{"compound": "monoclinic K2TeBr4I2", "space_group": "C2/m", "system": "(001) face, 6.4 Å thick film", "method": "DFT (PBEsol)", "calculated direct band gap [eV]": 2.076}
{"compound": "hexagonal NbW4CrN6", "space_group": "P-6m2", "method": "HSEsol", "remark": "not the ground state", "maximum local spin moment [Bohr magnetons]": 2.272}
{"compound": "tetragonal MgY2Sc", "space_group": "P4/mmm", "system": "(110) face, 9.9 Å thick film", "method": "DFT-LDA", "remark": "doubtful: it includes the strain energy of another functional's geometry", "surface energy σ [J/m²]": 1.0}
{"compound": "monoclinic Pd8Au3", "space_group": "C2/m", "method": "HSE06 hybrid DFT", "calculated VBM–CBM gap [eV]": 0.0}
{"compound": "tetragonal Nb8Rh", "space_group": "I4/mmm", "system": "(110) face, 20.5 Å thick film", "method": "HSE06 hybrid DFT", "density of states within about 0.2 eV of the Fermi energy [states/eV per atom]": 0.735}
{"compound": "orthorhombic CuAlSSe", "space_group": "Ama2", "method": "r2SCAN meta-GGA", "mean atomic volume [A^3/atom]": 20}
{"compound": "tetragonal MgTiPd", "space_group": "P4/nmm", "system": "neutral palladium on the titanium site, 54-atom supercell", "method": "AM05", "density of states within about 0.4 eV of the Fermi energy [states/eV per atom]": 0.609}
{"compound": "tetragonal NbNi2Zn3", "space_group": "P4/mmm", "system": "(101) face, 10.9 Å thick film", "method": "HSE06 hybrid DFT", "density of states within about 0.2 eV of the Fermi energy [states/eV per atom]": 0.424}
{"compound": "monoclinic Zr4GaGe7", "space_group": "C2", "system": "titanium at the zirconium position (next to 10 Ge), 1 out of 16", "method": "r2SCAN meta-GGA", "density of states within about 0.4 eV of the Fermi energy [states/eV per atom]": 0.230}
{"compound": "cubic Co11Si5", "space_group": "Pm-3m", "method": "SCAN+rVV10", "density of states within about 0.4 eV of the Fermi energy [states/eV per atom]": 0.483, "electron spin polarization in an energy window around E_F [%]": -21.00, "maximum local spin moment [Bohr magnetons]": 1.608}
{"compound": "tetragonal TaMo2", "space_group": "I4/mmm", "system": "neutral tantalum on the molybdenum site, 27-site supercell, μ_Ta at the Ta-rich limit", "method": "optB88-vdW", "remark": "doubtful: it includes the strain energy of another functional's geometry", "ΔE_f [eV]": -0.2}
{"compound": "orthorhombic CdHg2Te3", "space_group": "Cmc2_1", "method": "HSEsol", "mean atomic volume [A^3/atom]": 34}
{"compound": "PbVO3", "space_group": "P4mm", "method": "r2SCAN meta-GGA", "density of states within about 0.4 eV of the Fermi energy [states/eV per atom]": 0.098, "electron spin polarization in an energy window around E_F [%]": 99.70, "maximum local spin moment [Bohr magnetons]": 1.007}
{"compound": "rhombohedral K3Ag3As2", "space_group": "R-3m", "method": "rev-vdW-DF2", "remark": "doubtful: it includes the strain energy of another functional's geometry", "E_f [eV atom⁻¹]": -0.3}
{"compound": "PtInF6", "space_group": "P-1", "system": "neutral F vacancy (site 2 of 3), 32-atom cell", "method": "HSE06 hybrid DFT", "remark": "doubtful: the average over energy may be far from the value at the Fermi level itself, and can even change the other way", "density of states within about 0.4 eV of the Fermi energy [states/eV per atom]": 0.178}
{"compound": "YZrGe", "system": "(100) film, about 8 Å thick (on the ordered crystal's own axes)", "method": "vdW-DF3-opt1", "density of states within about 0.2 eV of the Fermi energy [states/eV per atom]": 1.053}
{"compound": "monoclinic NbW4S8Se2", "space_group": "Cm", "system": "neutral tungsten on the selenium site (site 1 of 2), 30-site supercell, all Δμ = 0 relative to the elemental phases", "method": "r2SCAN+rVV10", "ΔE_f [eV]": 5.3}
{"compound": "hexagonal Mg2Cu3P", "space_group": "P6_3/mmc", "method": "HSE06 hybrid DFT", "calculated VBM–CBM gap [eV]": 0.0}
{"compound": "rhombohedral Ti2Cr2C3N", "space_group": "R-3m", "system": "(11-20) face, 7.3 Å thick film", "method": "r2SCAN+rVV10", "surface energy σ [J/m²]": 3.2}
{"compound": "GeSi4", "space_group": "I-4m2", "system": "As substituting for Si (site 4 of 5), 6.25% As", "method": "r2SCAN meta-GGA", "lattice parameter along the a axis [Å]": 3.887, "c-axis lattice parameter [Å]": 27.42, "mean dopant–neighbour distance over the 4 closest atoms [Å]": 2.461, "change in cell volume per atom [%]": 0.469}
{"compound": "rhombohedral BaSr2Mg2In2", "space_group": "R-3m", "method": "PET-MAD-S 1.6 (machine-learned potential)", "wavenumber of the lowest-lying optical phonon at the Brillouin zone centre (negative if imaginary) [cm-1]": 53.92}
{"compound": "In3BiTe4", "space_group": "Pmmn", "system": "Zn substituting for In (site 2 of 2), 1 in 12", "method": "DFT-LDA", "density of states within about 0.4 eV of the Fermi energy [states/eV per atom]": 0.434}
{"compound": "monoclinic Si10C9Br", "space_group": "Cm", "system": "near configuration", "method": "HSE06 hybrid DFT", "remark": "doubtful: it includes the strain energy of another functional's geometry", "pairwise interaction energy ΔE_int (positive = repulsive) [eV]": -1.743}
{"compound": "monoclinic K2AcLaS4", "space_group": "P2/m", "system": "neutral copper in an interstitial position, 32-site supercell, all Δμ = 0 relative to the elemental phases", "method": "optPBE-vdW", "remark": "doubtful: it includes the strain energy of another functional's geometry", "ΔE_f [eV]": 2.4}